Computed values

DFT (r2SCAN) gives antifluorite Li2Se [Fm-3m] an average electron effective mass of 0.38 mₑ.

DFT (r2SCAN) gives Cs6Bi4O9 [P-1] an average electron effective mass of 1.40 mₑ.

DFT (r2SCAN) gives KPb2IO6 [P2_1/c] an average electron effective mass of 1.40 mₑ.

DFT (r2SCAN) gives Li2CaGeSe4 [I-42m] an average electron effective mass of 0.40 mₑ.

r²SCAN+rVV10 predicts that BiTaF8 [P2_1/m] has an average electron effective mass of 9.00 mₑ.

r²SCAN+rVV10 predicts that LaAgTeSe [R-3m] has an average electron effective mass of 0.81 mₑ.

DFT (r2SCAN) predicts that Ba2AuScO4 [P4/mmm] has an average electron effective mass of 1.10 mₑ.

r²SCAN+rVV10 gives Rb2TlRhBr6 [Fm-3m] an average electron effective mass of 0.42 mₑ.

DFT (r2SCAN) gives CaP3 [C2/m] an average electron effective mass of 0.36 mₑ.

r²SCAN+U gives YbCrTeO6 [P-31c] an average electron effective mass of 39.00 mₑ.

DFT (r2SCAN) gives Na3ReO5 [P3_121] an average electron effective mass of 9.70 mₑ.

DFT (r2SCAN) predicts that Sr2ZrTiO6 [P4mm] has an average electron effective mass of 0.78 mₑ.

DFT (r2SCAN) gives Cs2B2S3O13 [P2_1/c] an average electron effective mass of 0.57 mₑ.

DFT (r2SCAN) predicts that RbSn2(AsO4)3 [R-3c] has an average electron effective mass of 0.35 mₑ.

r²SCAN+U predicts that SrCaCrF7 [Pnma] has an average electron effective mass of 9.40 mₑ.

r²SCAN+rVV10 predicts that RaMg2Se3 [Immm] has an average electron effective mass of 0.42 mₑ.

r²SCAN+rVV10 predicts that Rb2Sc2PaS6 [C2/m] has an average electron effective mass of 1.50 mₑ.

DFT (r2SCAN) gives BaSc2S4 [Pnma] an average electron effective mass of 0.62 mₑ.

r²SCAN+rVV10 gives NaLiBa2Cl6 [P2_1/c] an average electron effective mass of 2.70 mₑ.

r²SCAN+U+rVV10 predicts that Tl2InTiBr6 [P-1] has an average electron effective mass of 2.10 mₑ.

DFT (r2SCAN) gives cubic spinel ZnGa2O4 an average electron effective mass of 0.27 mₑ.

DFT (r2SCAN) predicts that CsNaGe2 [P2_1/c] has an average electron effective mass of 0.52 mₑ.

DFT (r2SCAN) gives CuCrSe2 [R3m] an average electron effective mass of 2.50 mₑ.

r²SCAN+U gives AcFeTeO6 [P-31c] an average electron effective mass of 6.70 mₑ.

r²SCAN+U+rVV10 predicts that Co9FeO20 [P-1] has an average electron effective mass of 29.00 mₑ.

r²SCAN+rVV10 gives KTlHgS2 [P2/c] an average electron effective mass of 0.47 mₑ.

r²SCAN+rVV10 predicts that C14H12CuN4O4 [C2/c] has an average electron effective mass of 37.00 mₑ.

r²SCAN+rVV10 predicts that Ag2GeSe2S [Cmc2_1] has an average electron effective mass of 0.13 mₑ.

r²SCAN+rVV10 gives KMnSe2 [P-1] an average electron effective mass of 2.80 mₑ.

r²SCAN+U predicts that CoSb2O4 [P42/m] has an average electron effective mass of 1.20 mₑ.

DFT (r2SCAN) gives Sr4ZrTi3O12 [Pmmm] an average electron effective mass of 0.85 mₑ.

r²SCAN+rVV10 gives C18H18O [P2_1] an average electron effective mass of 7.30 mₑ.